DFT results

formula; space group; case; method; remark; result
IrPt2Cu3; P3m1; Ga substituting for Pt (next to 6 Cu and 6 Pt), 25% Ga; LDA; doubtful; total magnetic moment per cell 0.000 μ_B
InGa2N3; P3m1; neutral Ga-on-N antisite (site 1 of 6), 36-atom cell; LDA; -; "total magnetic moment per cell 0.008 μ_B; largest local magnetic moment (spin contribution) 0.003 μ_B"
MgO; Fm-3m; As substituting for O, 1 in 16; r²SCAN+D4; -; "total magnetic moment per cell 1 μ_B; largest local magnetic moment (spin contribution) 0.330 μ_B"
magnesium zirconium oxide (Mg2ZrO4); I-42d, No. 122; substitutional N impurity at the O site, 3.12% N; r2SCAN; -; "total magnetic moment per cell 1 μ_B; largest local magnetic moment (spin contribution) 0.640 μ_B"